Calculated properties

## Pt4Na7Sb in R3
revTPSS results
average DOS within approximately ±0.4 eV of the Fermi level: 0.326 states/eV per atom

## Fe3NiSi8 in Pmmm
LAK results
average DOS within approximately ±0.4 eV of the Fermi level: 0.561 states/eV per atom

## MoW2S9 in Cmmm, at 3 GPa
GFN1-xTB (tight binding) results
average DOS within approximately ±0.4 eV of the Fermi level: 0.305 states/eV per atom

## KCoF3 in P4/mmm, +1.6% uniaxial strain along [110]
LDA results
remark: doubtful
average DOS within approximately ±0.4 eV of the Fermi level: 0.695 states/eV per atom

## Zr4Ti2NbMoSi8 in Cm, -0.8% uniaxial strain along [010]
PBE results
average DOS within approximately ±0.4 eV of the Fermi level: 0.486 states/eV per atom
strain energy: 0.629 meV atom⁻¹
axial stress under uniaxial loading (tensile positive): -1.464 GPa

## Hf4AuCuAl6 in C2/m, -0.5% biaxial strain in the (001) plane
LDA results
average DOS within approximately ±0.4 eV of the Fermi level: 0.653 states/eV per atom

## Si4Ge2CSn in P3m1, P3m1 order with 31% unlike pairs
r2SCAN results
average DOS within approximately ±0.4 eV of the Fermi level: 0.157 states/eV per atom

## W4Mo3N7 in P-6m2, -1.2% biaxial strain in the (11-20) plane
r2SCAN results
average DOS within approximately ±0.4 eV of the Fermi level: 0.529 states/eV per atom
strain energy: 7.380 meV atom⁻¹
mean in-plane normal stress in the tension-positive convention: -9.730 GPa

## Ti8C5 in R-3m, -0.5% biaxial strain in the (11-20) plane
PBEsol results
average DOS within approximately ±0.4 eV of the Fermi level: 0.498 states/eV per atom
strain energy: 0.722 meV atom⁻¹
mean in-plane normal stress in the tension-positive convention: -1.991 GPa

## Na2LiNi3O6 in P-1, -4.5% biaxial strain in the (010) plane
RPBE results
average DOS within approximately ±0.4 eV of the Fermi level: 0.350 states/eV per atom
spin polarization near the Fermi level: 89.65 %
maximum spin magnetic moment on a single atom: 0.793 μ_B

## BiSbTe4 in Pmn2_1
optB86b-vdW results
average DOS within approximately ±0.4 eV of the Fermi level: 0.700 states/eV per atom

## delta-MoN in P6_3mc, +0.75% biaxial strain in the (0001) plane
PBE results
average DOS within approximately ±0.4 eV of the Fermi level: 0.383 states/eV per atom

## Mo4Cr4CN7 in P3m1, +2% biaxial strain in the (0001) plane
PBE results
remark: doubtful
average DOS within approximately ±0.4 eV of the Fermi level: 0.619 states/eV per atom
strain energy: 14.55 meV atom⁻¹
mean in-plane normal stress in the tension-positive convention: 12.31 GPa

## CoAgCu in P3m1, -1.5% biaxial strain in the (0001) plane
PBEsol results
average DOS within approximately ±0.4 eV of the Fermi level: 0.815 states/eV per atom
maximum spin magnetic moment on a single atom: 1.731 μ_B
strain energy: 7.633 meV atom⁻¹

## Nb2Al3C4 in P6_3/mmc
LDA results
average DOS within approximately ±0.4 eV of the Fermi level: 0.151 states/eV per atom

## Al4TiC4 in P-3m1, +3% uniaxial strain along [1-100]
PBE results
average DOS within approximately ±0.4 eV of the Fermi level: 0.147 states/eV per atom
strain energy: 8.216 meV atom⁻¹
axial stress under uniaxial loading (tensile positive): 7.989 GPa